Simulation summary

With HSE06 ΔSCF on r²SCAN+rVV10 geometries, we obtain for a surface Zn atom (bonded to 3 O, and to N of the adsorbate; 1.4 Å below the adsorbate-free surface's top heavy atom; one of 2 alike) beside intact adsorbed N2H4 on hydroxylated wurtzite ZnO(0001), with 5.6 bridging OH per nm² (coverage 0.92 per nm²) (remark: the slab has an unscreened polarization field; the slab's own field lowers the top's lines by roughly 0.2 eV against the substrate's; a bond of the surface opens) a core-level Zn 2p3/2 binding-energy shift (relative to the substrate's own line) of 0.46 eV.